Calculated properties

[HSEsol] orthorhombic NbRuIrCo [Pmmm]: lowest optical phonon at the zone centre (negative if imaginary) = 155.0 cm⁻¹
[PBEsol] monoclinic KRbLaYTe₄ [P2/m], (001) biaxial strain, ε = +0.8%: volume = 37 Å³ per atom